Calculations on Ge3Si2C [I-4m2, #119] with DFT-PBEsol yield a density of states within about 0.2 eV of the Fermi level of 0.058 states/eV per atom, a shear modulus (Hill average) of 63.75 GPa, a Young's modulus (Hill average) of 157.2 GPa, an elastic constant C11 of 181.9 GPa, an elastic constant C12 of 45.19 GPa and an elastic constant C13 of 64.42 GPa.

With SOGGA, we obtain for the (100) surface of SrCuSeF [P4/nmm] (4.0 Å film) (remark: doubtful: it includes the strain energy of another functional's geometry) a surface energy of 0.56 J/m2.

With DFT-r2SCAN, we obtain for the Pb_{Ge} defect (site 1 of 3) in La2Cu3GaGe4 [P-4m2, #115] (1 out of 16) a density of states within about 0.4 eV of the Fermi level of 0.252 states/eV per atom.

Calculations on Mg4Se3S [Pm-3m] with DFT-PBEsol yield a volume of 19.5 Å³/atom.

Calculations on KCoCl3 [P63/mmc, #194] with vdW-DF2 (remark: doubtful: it includes the strain energy of another functional's geometry) yield a formation energy of -1.49 eV/atom.

With MACE-MPA-0 (machine-learned potential), we obtain for CsRhSe2 [R3m, #160] an elastic constant C44 of 19.37 GPa, a Poisson's ratio (Hill average) of 0.298, a longitudinal speed of sound in a polycrystal of 3.696 km/s, a transverse speed of sound in a polycrystal of 1.982 km/s and an elastic Debye temperature of 220.9 K.

Calculations on the V_{Ge} (q = 0) defect (site 2 of 3) in IrGe2 [C2/m, #12] (36 atoms/cell) with DFT-PBEsol (remark: doubtful) yield a density of states within about 0.4 eV of the Fermi level of 0.393 states/eV per atom.

Calculations on the (110) Mg2CdN2 surface [I4/mmm, #139] (8.8 Å thick film) with DFT-HSE06 yield an ionization energy of 4.65 eV.